Computed values

r2SCAN on r2SCAN+rVV10 geometries run on Si₀.₅Ge₀.₅(100)-2×1 with 1 ML of H (one on every dimer atom), surface Si atom (bonded to 2 Si and Ge, and to Zn of the adsorbate; level with the adsorbate-free surface's top heavy atom) beside the adsorbed product of the step Si-H* + ZnEt2 → Si-ZnEt* + C2H6, adsorption density 0.82 nm⁻² (remark: one random arrangement of the alloy; the product may have lower forms) finished: ground-state Bader charge of Si = 0.09 e, QTAIM charge of Si in the presence of the core hole, including the hole's charge = -1.09 e
r2SCAN on r2SCAN+rVV10 geometries run on amorphous SiO2 with 4.1 F per nm², surface Si atom (bonded to 3 O and F, and to N of the adsorbate; 0.9 Å below the adsorbate-free surface's top heavy atom) beside intact adsorbed Mo(NtBu)2(NMe2)2, coverage 0.69 per nm² (remark: one small patch, and a learned potential made the glass; the surface is metastable, as it has a lower form) finished: ground-state Bader charge of Si = 3.22 e, QTAIM charge of Si in the presence of the core hole, including the hole's charge = 3.30 e
r²SCAN run on 4H-SiC, V_Si-F_C complex, 4H structure, charge state -3, at the silicon site coordinated by 4 C at 1.88 to 1.89 Å and the carbon site coordinated by 4 Si at 1.88 to 1.90 Å finished: Bader effective charge of an individual Si atom at a distance of 2.9 Å from the defect center = 2.74 e, q_Bader(C) averaged over 2 atoms 3.1 Å from the defect center = -2.76 e, q_Bader(Si) averaged over 2 atoms 3.1 Å from the defect center = 2.73 e, Bader effective charge of an individual Si atom at a distance of 3.5 Å from the defect center = 2.74 e, q_Bader(Si) averaged over 2 atoms 3.6 Å from the defect center = 2.75 e, Bader effective charge of an individual Si atom at a distance of 3.8 Å from the defect center = 2.74 e
r²SCAN run on β-Si₃N₄ (P6₃/m, hexagonal), Irᵢ, charge -3, atom: Si with 4 N at 1.81 to 1.91 Å and 1 Ir at 2.40 Å, 2.4 Å from the defect finished: ground-state Bader charge of Si = 2.83 e, shift in the QTAIM atomic charge of Si from its value in the defect-free crystal = -0.25 e